Computed values

crystal, case, functional, remark, result
"amorphous multicomponent oxide with In, Ga and Zn cations in a mole ratio of 1:1:2", "O atom (bonded to 2 Ga and 1 Zn; 3.86 Å from the defect) at an O vacancy (charge +2; the missing O was bonded to 4 Zn; nearest metals Zn at 2.2 Å, Zn at 2.5 Å, Zn at 2.6 Å, Ga at 3.3 Å and Ga at 3.6 Å)", HSE06 on r2SCAN geometries, such values missed their lab check; a learned potential made the glass, nuclear quadrupole coupling constant C_Q of ¹⁷O 5.67 MHz
amorphous gallium zinc oxide with an atomic Ga:Zn ratio of 1:2, "O atom (bonded to 2 Ga and 1 Zn; 3.81 Å from the defect) at interstitial H (charge -1; as a hydroxyl; nearest metals Zn at 2.5 Å, Ga at 2.5 Å, Zn at 2.6 Å, Ga at 2.7 Å and Zn at 2.8 Å)", LAK on r2SCAN geometries, "such values missed their lab check; a learned potential made the glass; it may ionize in a larger cell; metals trap two of the electrons, and in HSE06 such forms are almost never as stable as charge +1", nuclear quadrupole coupling constant C_Q of ¹⁷O 5.02 MHz
the aqueous cleavage of the Si-N bond of SiF3-N(SiH3)2 (a cluster model of silicon nitride) by F⁻, "4 further explicit waters, etchant at 1 mol/L, associative path", PBE0-D3(BJ)/SMD//B3LYP-D4, this method missed its lab check; the change with temperature is unreliable; ωB97M-V's Si-N barriers are far below those from measured etch rates, log10 of the reaction rate per bond in 1/s from the Eyring equation at 80 °C with 1 M etchant 5.1
ligand redistribution Al(CH3)2Cl(g) + BCl3(g) → Al(CH3)Cl2(g) + BCl2CH3(g), -, r2SCAN-D4//ωB97X-D3(BJ), not checked against measurements, heat of reaction ΔH at 298 K -96.7 kJ mol⁻¹
Si-Si cleavage by HF2⁻(aq) in silicon modeled as the SiH3-SiH3 cluster, "etchant at 1 mol/L, no additional explicit waters, associative path", DLPNO-CCSD(T)/CBS//B3LYP-D4 plus ωB97M-V/SMD solvation, "this method missed its lab check; the change with temperature is unreliable; B3LYP-D4 and ωB97M-V disagree, so the saddle may be misplaced; with so few waters the barrier may be far off", log10 of the reaction rate per bond in 1/s from the Eyring equation at 80 °C with 1 M etchant 1.0
"amorphous multicomponent oxide with In, Ga and Zn cations in a mole ratio of 2:3:1", "O atom (neighbours Ga at 1.85 Å (which has 4 O), Ga at 1.95 Å (5 O), Ga at 1.96 Å (4 O)), non-defective cell, melt-quench realization 3, spectrum broadened by 1 eV, photon energies calibrated using the experimental ZnO peak", LAK with a full core hole on r2SCAN geometries, such values missed their lab check; a learned potential made the glass, O K-edge absorption onset at a cross section of 0.25 Mb 532.11 eV; O K-edge absorption centroid position in the 528–548 eV window 538.82 eV; 1st peak energy in O K-XANES (of 3 peaks) 534.4 eV; O K-edge absorption peak energy (2nd of 3 peaks) 538.4 eV; O K-edge absorption peak energy (3rd of 3 peaks) 541.4 eV
clean Co(0001) single-crystal surface, "ordered monolayer of the carboxylic acid C12H25NO2 (R-COOH → RCOO* + ½ H2, R = 11-aminoundecyl)", BEEF-vdW on rev-vdW-DF2 geometries, this kind of calculation missed its lab check, "packing density with the lowest energy per molecule among 3.81, 4.76 and 5.44 3.81 molecules/nm²"
aqueous cleavage of the Si-Si bond of SiH(OSiH3)2-SiH3 (a cluster model of silicon's native oxide) by water (helped by NH3), "3 additional explicit waters, etchant concentration 1 mol/L, associative mechanism, alternative to the lowest-energy path located", ωB97M-V/SMD//B3LYP-D4, this method missed its lab check, "free energy of activation ΔG_act (25 °C, max. rise from reactants or any prior minimum) 51.6 kJ mol⁻¹"
HfO2/SiO2 on Si0.5Ge0.5(001) strained to Si, "O atom (bonded to 2 Si at 1.65 to 1.66 Å with an angle of 139°; 2.3 Å from the defect's centre; 0.1 Å into the Si0.5Ge0.5 from the Si0.5Ge0.5/SiO2 interface at the channel's upper face) at a Si dangling bond (backed by one Ge, one O and one Si) with added Cl (charge 0; 0.2 Å into the Si0.5Ge0.5 from the Si0.5Ge0.5/SiO2 interface at the channel's upper face) in a stack", HSE06 ΔSCF, atoms' shifts narrowly missed their lab check; one small model of the interface; the alloy is an ordered stand-in, O 1s core-level shift relative to the same atom in the defect-free structure 0.16 eV
"bare tetragonal SrTiO3(001), SrO-ended", "recoil ejection of Sr from the surface, primary knock-on atom Sr, 0.19 Å deeper than the outermost atom, 8 Sr–O bonds to the slab, directed along the normal toward vacuum, 1.21 nm² cell, 0 K", RPBE on r2SCAN geometries, not checked against measurements, single-point removal energy of neutral Sr with no geometry optimization 9.10 eV
"hydroxylated monoclinic HfO2(-111), with 2.3 terminal OH, 2.3 bridging OH and 2.3 H2O per nm²", "C atom (in C4H12NSi; bonded to 2 H, N and C; C-N 1.50 Å, C-C 1.53 Å) of the adsorbed product of the step O-H* + SiH2(NEt2)2 → O-SiH2(NEt2)* + HNEt2, coverage 0.76 per nm²", r2SCAN on r2SCAN+rVV10 geometries, the product may have lower forms, "ground-state QTAIM charge of C 0.30 e; Bader charge on C in the core-hole state, including the charge of the hole -0.77 e; core-hole-induced increase in the adsorbate's Bader electron count (overestimates CT) 0.12"
bare InP (110) substrate, "surface P atom (bonded to 3 In, and to Mo of the adsorbate; 0.3 Å below the adsorbate-free surface's top heavy atom) beside intact adsorbed MoO2Cl2, surface coverage 0.68 nm⁻²", r2SCAN on r2SCAN+rVV10 geometries, -, "ground-state QTAIM charge of P -0.84 e; Bader charge on P in the core-hole state, including the charge of the hole -0.90 e"